We ran MS-PBEl on a neutral Te vacancy (next to 1 Hf and 2 Ti) in a sheet of Hf₂TiSe₄Te₂ (pure-element reservoirs, 27-atom supercell) (remark: doubtful: it includes the strain energy of another functional's geometry) and found that its formation enthalpy is 1.73 eV. When tetragonal La₂SbTe₃ [#129] is calculated with PBEsol, the min. optical phonon freq. at Γ (imag. as negative) is 30.38 cm-1.